Calculated properties

[HSE06] trigonal Hg3Pb3S4Te2 (space group P3m1, No. 156): computed band-gap energy = 0.16 eV
[PET-OMAD-S (machine-learned potential)] monoclinic HgLi2SiSe4 (space group C2, No. 5): energy difference ΔE with respect to the I-42m ordered configuration = 0.315 meV atom⁻¹
[r2SCAN+rVV10] trigonal TiHfSe2Te2 (space group P3m1, No. 156), at 1.5 GPa: computed band-gap energy = 0.00 eV
[LDA] Ba2SrWO6 (space group C2/m), +2.25% biaxial strain in the (010) plane: computed band-gap energy = 2.79 eV
[r2SCAN] orthorhombic Cd3MgSe2Te2 (space group Cmm2, No. 35): E_form = -0.79 eV per atom
[mTASK] monoclinic Cu5Cr (space group C2/m, No. 12): magnetic moment per atom = 0.00 μB per atom
[PBEsol] triclinic Cu2AgCo9 (space group P-1, No. 2), P-1 order with 67% unlike pairs: magnetic moment per atom = 1.24 μB per atom
[HSE06] tetragonal Ni3Mg2Ba (space group P4/mmm, No. 123): E_form = 0.12 eV per atom
[PBEsol] hexagonal InYb3N2 (space group P63/mmc, No. 194): E_form = -0.93 eV per atom
[r2SCAN] monoclinic AlSnGaNi2 (space group P21/m, No. 11): E_form = -0.36 eV per atom
[PBEsol] rhombohedral InCsI3 (space group R-3, No. 148), -0.75% biaxial strain in the (0001) plane: cell volume per atom = 43.3 Å3/atom
[vdW-DF2] trigonal NiMo4Cr (space group P3m1, No. 156): computed band-gap energy = 0.00 eV
[vdW-DF-C09] monoclinic Pb4Ge7C5 (space group Pm, No. 6): computed band-gap energy = 0.00 eV
[MACE-MPA-0 (machine-learned potential)] tetragonal Ru2Sr3S7 (space group I4/mmm, No. 139): GH = 17.31 GPa, isotropic Young's modulus in the Voigt–Reuss–Hill (VRH) scheme = 47.70 GPa, single-crystal elastic constant C11 = 89.44 GPa, single-crystal elastic constant C12 = 67.10 GPa, single-crystal elastic constant C13 = 43.72 GPa, single-crystal elastic constant C33 = 98.77 GPa
[PBEsol] tetragonal VNbF6 (space group I4/mmm, No. 139), +2% biaxial strain in the (110) plane: lattice strain Δd/d0 of the (110) planes = -0.270 %
[PBEsol] T′-phase lanthanum cuprate: reflectance R at λ = 589 nm = 9.866 %, 589 nm refractive index = 1.875, k (589 nm) = 0.236, 193 nm refractive index = 2.336, k (193 nm) = 1.165
[PBEsol] rhombohedral RuFeCa3Se8 (space group R3m, No. 160): DOS near EF (about ±0.4 eV) = 0.564 states/eV per atom, spin polarization near the Fermi level = -11.02 %, highest spin moment of any atom = 2.644 μB
[HSE06+D3] Sc2H2FBr3 (space group P3m1): computed minimum direct band gap = 4.100 eV
[SCAN] orthorhombic AgKO2 (space group Pmmm, No. 47), -2% biaxial strain in the (001) plane: cell volume per atom = 15.1 Å3/atom
[PET-OMat-S (machine-learned potential)] Sc2Co4SnGe (space group P4/nmm): lowest ω_opt(Γ) (< 0 if imaginary) = 85.00 cm⁻¹
[WC] tetragonal Pt2NbLi (space group P4/mmm, No. 123), -1% biaxial strain in the (001) plane (remark: doubtful): mean magnitude of the group velocity on the Fermi surface = 5.602 10⁵ m/s
[SevenNet-0 (machine-learned potential)] rhombohedral Al4Ni2PtW (space group R3m, No. 160) (remark: without LO-TO splitting): maximum zone-center phonon frequency (no LO-TO splitting) = 311 cm⁻¹
[r2SCAN] monoclinic calcium metavanadate (space group C2/m, No. 12), -0.5% uniaxial strain along [010]: cell volume per atom = 14.2 Å3/atom
[WC] cubic Cu3SbS4 (space group P-43m, No. 215), -2% biaxial strain in the (110) plane: computed band-gap energy = 0.00 eV [measured: unstrained Cu3SbS4 (famatinite, I-42m): band gap 0.74 eV (298 K)]
[r2SCAN] β-HgS (space group F-43m), +3.6% uniaxial strain along [110]: E(ε) − E(0) = 4.260 meV atom⁻¹, longitudinal stress in uniaxial tension (+) or compression (−) = 1.514 GPa
[PBEsol] cubic titanium monoxide (space group F-43m, No. 216): computed band-gap energy = 0.00 eV
[PET-OMat-S (machine-learned potential)] tetragonal Hg2LiMg3 (space group P4/mmm, No. 123): single-crystal elastic constant C44 = 23.46 GPa, Hill-averaged Poisson ratio = 0.318, polycrystalline P-wave velocity = 2.996 km/s, transverse sound velocity vt of the polycrystalline aggregate = 1.547 km/s, Debye temperature from elastic constants = 187.6 K
[TPSSh] trigonal ZnMg5Se3Te3 (space group P3m1, No. 156), -0.75% biaxial strain in the (11-20) plane: computed minimum direct band gap = 2.508 eV
[r2SCAN] trigonal Rb2Sn2AsBi (space group P3m1, No. 156), on the lattice of Rb2Sn2SbBi: average nearest-neighbor distance ⟨dNN⟩ = 3.180 angstrom, mean As-site bond distance (CN = 3) = 2.870 angstrom
[PBEsol] trigonal NiCo2RuSi2 (space group P3m1, No. 156): E_form = -0.46 eV per atom
[r2SCAN] VRh (space group Pmma): bulk modulus K = 251 GPa
[PBEsol] tetragonal Ni2IrTiGe2 (space group P4mm, No. 99): E_form = -0.41 eV per atom